Computed values

compound & space group & system & method & result \\
\hline
Mn$_3$SiW$_2$ & P6$_3$/mmc & spins alternating (0001) planes & PBEsol & electronic DOS in a window of about ±0.4 eV centered on the Fermi energy 1.125 states/eV per atom; largest local spin magnetic moment μ$_{spin}$ 1.239 μB; energy difference ΔE with respect to the ferromagnetically initialised state 5.45 meV per Mn atom \\
B$_2$BaMn$_2$O$_6$ & I4/mcm & - & PBE+U & cell volume per atom 15 Å³ per atom \\